An O atom (bonded to 1 In, 2 Ga and 1 Zn; 2.98 Å from the defect) at an O vacancy (charge 0; the missing O was bonded to 1 In, 1 Ga and 1 Zn; nearest metals Ga at 1.5 Å, In at 1.9 Å, Zn at 3.0 Å, Zn at 3.4 Å and Zn at 3.7 Å) in underdense amorphous InGaZnO₄ of density 5.24 g/cm³ was studied in r²SCAN (remark: not checked against measurements; a learned potential made the glass; with the core hole its sign may differ), where its O 1s BE shift (initial state only) vs. mean O BE of the defect-free film equals 0.34 eV and its initial-state O 1s core-level binding energy shift relative to the same atom in the defect-free structure equals -0.13 eV.